Computed values

r²SCAN gives Na₂Ti₄Nb₄VN₁₁ [R-3m] a shear modulus μ of 142 GPa and a Young's modulus of elasticity of 351 GPa.
r²SCAN predicts that CrFeCo₂ [Ama2] has a shear modulus μ of 91 GPa and a Young's modulus of elasticity of 227 GPa.
r²SCAN gives Sn₃GeMo₄O₁₆ [Pm] a shear modulus μ of 14 GPa and a Young's modulus of elasticity of 32 GPa.
r²SCAN+D4 predicts that TaTe₂ [C2/m] has a shear modulus μ of 25 GPa and a Young's modulus of elasticity of 63 GPa.
r²SCAN predicts that Mo7TcGe8Si8 [I4mm] has a shear modulus μ of 161 GPa and a Young's modulus of elasticity of 378 GPa.
r²SCAN predicts that Nd₂₃Al₆Zr₅N₂₄ [P-3m1] has a shear modulus μ of 88 GPa and a Young's modulus of elasticity of 216 GPa.
r²SCAN+rVV10 predicts that Rb₂ScHfO₃N [Pmm2] has a shear modulus μ of 66 GPa and a Young's modulus of elasticity of 167 GPa.
r²SCAN gives Ba₅Ta₂O₁₀ [C2] a shear modulus μ of 51 GPa and a Young's modulus of elasticity of 128 GPa.
r²SCAN predicts that Mg2W3N5 [P-6m2] has a shear modulus μ of 201 GPa and a Young's modulus of elasticity of 491 GPa.
r²SCAN gives W₇Rh₂Al [P4/mmm] a shear modulus μ of 125 GPa and a Young's modulus of elasticity of 327 GPa.
r²SCAN predicts that LiAlSn₂F₁₂ [P-31c] has a shear modulus μ of 31 GPa and a Young's modulus of elasticity of 71 GPa.
r²SCAN predicts that In31TcO32 [P4mm] has a shear modulus μ of 27 GPa and a Young's modulus of elasticity of 75 GPa.
r²SCAN predicts that Na₂TeO₄ [Pbcn] has a shear modulus μ of 35 GPa and a Young's modulus of elasticity of 90 GPa.
r²SCAN+rVV10 gives CdZnTeSe [R3m] a shear modulus μ of 19 GPa and a Young's modulus of elasticity of 51 GPa.
r²SCAN gives Ca₇Pb₂Ge₇F₄₈ [R3] a shear modulus μ of 16 GPa and a Young's modulus of elasticity of 34 GPa.
r²SCAN gives Re₂O₇ [P2₁/c] a shear modulus μ of 12 GPa and a Young's modulus of elasticity of 29 GPa.
r²SCAN gives BaNbO₃ [P6₃/mmc] a shear modulus μ of 75 GPa and a Young's modulus of elasticity of 193 GPa.
r²SCAN predicts that AgHf₃Ti₈S₁₆ [P-3m1] has a shear modulus μ of 28 GPa and a Young's modulus of elasticity of 73 GPa.
r²SCAN predicts that LiMg₃₁O₃₂ [Pm-3m] has a shear modulus μ of 119 GPa and a Young's modulus of elasticity of 287 GPa.
r²SCAN predicts that Co₅Zn₂GaSi₂ [P4mm] has a shear modulus μ of 98 GPa and a Young's modulus of elasticity of 252 GPa.
r²SCAN gives CsRbLa₂Th₂Ti₂O₁₂ [Pmma] a shear modulus μ of 43 GPa and a Young's modulus of elasticity of 109 GPa.
r²SCAN gives TaP [P6₃/mmc] a shear modulus μ of 111 GPa and a Young's modulus of elasticity of 284 GPa.
r²SCAN gives Ti₈IrPt₇Ge₈ [F-43m] a shear modulus μ of 58 GPa and a Young's modulus of elasticity of 156 GPa.
r²SCAN gives W₂Re₅CN₂ [P-6m2] a shear modulus μ of 205 GPa and a Young's modulus of elasticity of 526 GPa.
r²SCAN gives TlIn7Te8Se4 [P1] a shear modulus μ of 11 GPa and a Young's modulus of elasticity of 29 GPa.
r²SCAN predicts that YMnFeO₄ [Pnma] has a shear modulus μ of 50 GPa and a Young's modulus of elasticity of 133 GPa.
r²SCAN gives Mg2Ru4Al3 [I4/mmm] a shear modulus μ of 79 GPa and a Young's modulus of elasticity of 195 GPa.
r²SCAN+U gives V₄O₉ [C2/m] a shear modulus μ of 35 GPa and a Young's modulus of elasticity of 92 GPa.
r²SCAN gives Ag2Te3O8 [P-1] a shear modulus μ of 30 GPa and a Young's modulus of elasticity of 74 GPa.
r²SCAN+U+rVV10 gives Y2CoHfO6 [P21/c] a shear modulus μ of 72 GPa and a Young's modulus of elasticity of 188 GPa.
r²SCAN+rVV10 gives Tl₂Al₂W₃MoO₁₆ [P3m1] a shear modulus μ of 31 GPa and a Young's modulus of elasticity of 78 GPa.
r²SCAN gives Zn₃N₂ [P6₃mc] a shear modulus μ of 30 GPa and a Young's modulus of elasticity of 84 GPa.